Simulation summary

| Compound | Case | Theory | Remark | Result |
|---|---|---|---|---|
| reaction Al(C₂H₅)₂I* → Al(C₂H₅)I* + C₂H₅* on Al/Cu-terminated η2-CuAl(001) (axes b < c < a) | - | rev-vdW-DF2 | - | Al-C distance in the transition state (breaking bond) 2.81 Å; magnitude of the transition state's imaginary frequency (rigid slab) 23 cm-1; net Bader charge on the adsorbate in the transition state -0.40 e; zero-point correction to the forward barrier -0.01 eV |
| the reaction Al(CH3CH(CH2)CH3)2(acac)* → Al(CH3CH(CH2)CH3)(acac)* + CH3CH(CH2)CH3* on Al/Cu-terminated θ-CuAl2(101) | acac: acetylacetonate | rev-vdW-DF2 | - | Al-C distance in the transition state (breaking bond) 2.52 Å; magnitude of the transition state's imaginary frequency (rigid slab) 28 cm-1; net Bader charge on the adsorbate in the transition state -1.43 e; zero-point correction to the forward barrier -0.04 eV |
| reaction Al(CH3)* → Al* + CH3* on Al-terminated Al3Ta(110) precovered with 9.3 C per nm² | supercell area of 1.4 nm² | rev-vdW-DF2 | the layer has a lower arrangement that the search missed; the surface itself rearranges; counts from the reactant's rearranged layer; the top may be too high, as its layer is in a higher form than the reactant's; the search may have missed a lower arrangement of the layer; may include a further rebuilding of the surface | Al-C distance in the transition state (breaking bond) 2.56 Å; magnitude of the transition state's imaginary frequency (rigid slab) 66 cm-1; zero-point correction to the forward barrier -0.02 eV |
| elementary step Al(C₂H₅)F₂* + * → AlF₂* + C₂H₅* on Al-terminated Ni₂Al₃(101̄1) | - | rev-vdW-DF2 | - | Al-C distance in the transition state (breaking bond) 2.52 Å; magnitude of the transition state's imaginary frequency (rigid slab) 32 cm-1; net Bader charge on the adsorbate in the transition state -1.45 e; zero-point correction to the forward barrier -0.03 eV |
| Al(CH₃)₃* → Al(CH₃)₂* + CH₃* step on a mixed Al/Sc-terminated Al₃Sc(111) slab carrying 4.3 co-adsorbed N(CH₃)₂ per nm² | supercell area of 1.16 nm² | rev-vdW-DF2 | the saddle has no imaginary mode on a rigid slab; the layer rearranges into a higher form than its reference, and a lower one may exist; the barrier may be too low, as DFT didn't follow the whole path | Al-C distance in the transition state (breaking bond) 2.90 Å; net Bader charge on the adsorbate in the transition state -0.01 e; zero-point correction to the forward barrier 0.01 eV |
| reaction Al(acac)(CH3)* → Al(acac)* + CH3* on Al-terminated NiAl(100) | acac: acetylacetonate | rev-vdW-DF2 | - | Al-C distance in the transition state (breaking bond) 2.54 Å; magnitude of the transition state's imaginary frequency (rigid slab) 106 cm-1; net Bader charge on the adsorbate in the transition state -2.10 e; zero-point correction to the forward barrier -0.01 eV |
| Al(CH₃)₃F* + RuF₄* → Al(CH₃)₂F* + Ru(CH₃)F₄* step on the (110) surface of RuAl with mixed Al/Ru termination | - | rev-vdW-DF2 | the path may not begin at the reactant's pose; further bonds break past the saddle | Al-C distance in the transition state (breaking bond) 2.22 Å; C-Ru distance in the transition state (forming bond) 2.41 Å; magnitude of the transition state's imaginary frequency (rigid slab) 362 cm-1; net Bader charge on the adsorbate in the transition state -2.56 e; zero-point correction to the forward barrier 0.02 eV |